Computed values

monoclinic HfO2 (P21/c), Nb on the Hf site adjacent to Si on the Hf site, spin magnetic moments of 1 and 0 μB in charge states +2 and +1, respectively / DD-r2SCAN (remark: the same atoms are lower as another defect; the host also self-traps holes; from an extrapolated curve; such barriers missed their lab check, and real ones can be far lower) / ΔE_b for hole capture, q = +1 (classical, from potential energy curves along the configuration coordinate): 0.02 eV / Marcus hole-capture barrier, q = +1: 0.04 eV
β-Si3N4, Mg on the Si site adjacent to interstitial H, spin magnetic moments of 1 and 0 μB in charge states -2 and -3, respectively / r²SCAN (remark: one charge is never the lowest (negative U); it has rearranged away from the named sites; the pair isn't bound at some charges; one vibration describes it poorly; the carrier changes its orbital on the way; such barriers missed their lab check, and real ones can be far lower) / electron capture barrier E_b (classical, CCD, initial charge state q = -2): 0.00 eV / electron capture barrier from Marcus theory (initial charge state -2): 0.00 eV / Marcus hole-capture barrier, q = -3: 0.19 eV
quartz (SiO2) (P3221), As on the Si site adjacent to C on the O site, spin magnetic moments of 0 and 1 μB in charge states -1 and -2, respectively, metastable in charge state -1 / HSE06 (remark: it has rearranged away from the named sites; one charge is never the lowest (negative U); the pair isn't bound at some charges; the carrier changes its orbital on the way; from an extrapolated curve; such barriers missed their lab check, and real ones can be far lower) / electron capture barrier E_b (classical, CCD, initial charge state q = -1): 0.37 eV / electron capture barrier from Marcus theory (initial charge state -1): 0.30 eV / Marcus hole-capture barrier, q = -2: 1.84 eV
GaN (gallium nitride), Fe on the Ga site adjacent to a N monovacancy, spin magnetic moments of 4 and 5 μB in charge states +2 and +1, respectively / HISS (remark: such barriers missed their lab check, and real ones can be far lower) / electron capture barrier E_b (classical, CCD, initial charge state q = +2): 0.76 eV / electron capture barrier from Marcus theory (initial charge state +2): 0.48 eV / Marcus hole-capture barrier, q = +1: 0.02 eV